First-principles data

Compound, Space group, Theory, Result
AgBiNpS4, Imma, r2SCAN+rVV10, VB1–VB2 splitting in the spin channel of the VBM 0.30 eV
La2CdCoO6, R-3, r2SCAN+U, VB1–VB2 splitting in the spin channel of the VBM 0.00 eV
Bi2MnSe4, C2/m, r2SCAN+rVV10, VB1–VB2 splitting in the spin channel of the VBM 0.11 eV
CrSO4·5H2O, P-1, r2SCAN+U+rVV10, VB1–VB2 splitting in the spin channel of the VBM 0.12 eV
Sc6OsO12, R-3, DFT (r2SCAN), VB1–VB2 splitting in the spin channel of the VBM 0.14 eV
LiEuBS3, Pnma, DFT (r2SCAN), VB1–VB2 splitting in the spin channel of the VBM 0.00 eV; E_VBM − E_VBM(opposite spin) 2.07 eV
Zn2MnNbO6, P1, r2SCAN+U, VB1–VB2 splitting in the spin channel of the VBM 0.59 eV
BaRu2O6, P-31m, DFT (r2SCAN), VB1–VB2 splitting in the spin channel of the VBM 0.56 eV